Computed values

Q: What does HSE06 give for cubic Sn3MgN4 (Pm-3m)?
A: The calculated energy band gap is 0.00 eV.